With GGA-PBE, we obtain for TiW6 (Fmmm, #69) an electronic DOS in a window of about ±0.4 eV centered on the Fermi energy of 0.612 states/eV per atom. Calculations on gold (Au) with GGA-PBEsol yield an electronic DOS in a window of about ±0.2 eV centered on the Fermi energy of 0.285 states/eV per atom and a Fermi-surface average of vF of 13.38 10⁵ m/s. Calculations on NaLi2Ag2F5 (Imm2, #44) with vdW-DF yield an electron effective mass m* of 0.56 m0. Calculations on the RuCo2(001) surface (C2/m, #12) (11.4 Å thick) with GGA-PBEsol yield a vacuum work function of 4.5 eV. Calculations on P substituting for S (next to 3 Sn) in ZrSn3S8 (R-3m) (1 in 16) with GGA-PBEsol yield a total spin magnetic moment of the cell of 1 Bohr magnetons and a maximum local spin moment of 0.160 Bohr magnetons. Calculations on ordered Al0.5In0.25Ga0.25Se (I222, #23) with PET-OMat-S (machine-learned potential) yield a highest phonon frequency at q = 0 for the cell used in the calculation of 358.5 cm^-1. With GGA-PBE, we obtain for the VCoSi(110) surface (F-43m, #216) (11.5 Å thick) a surface energy per unit area of 2.7 J/m^2. With PET-OMat-S (machine-learned potential), we obtain for Pb2SnS2Te (C2, #5) an atomic volume of 29 A^3/atom.